r2SCAN gives Si: silicon with 1 C and 1 P added, and 3 Si removed, in charge state +1, structure de65fd an energy from the start of -0.66 eV.

r2SCAN predicts that HfO2: monoclinic HfO2 with 1 Ti added, and 1 Hf and 1 O removed, structure ac15f7 has an energy from the start of -0.28 eV.

r2SCAN gives GaN: GaN with 2 C added and 1 N removed, structure 275893 an energy from the start of -0.52 eV.